r²SCAN ΔSCF run on amorphous InGaZnO4 (cooled at 3 K/ps), nearest metal to an H on metal at an O vacancy holding two H (charge 0) (remark: not checked against measurements; a learned potential made the glass) finished: core-level Zn 2p binding-energy shift (relative to its element's mean in the defect-free film, mean over 4 sites where that is Zn) = 0.10 eV, core-level Zn 2p binding-energy shift (relative to its element's mean in the defect-free film, lowest of 4 sites where that is Zn) = -0.07 eV, core-level Zn 2p binding-energy shift (relative to its element's mean in the defect-free film, highest of 4 sites where that is Zn) = 0.20 eV, scatter (1σ) of the core-level Zn 2p binding-energy shift (over 4 sites where that is Zn) = 0.13 eV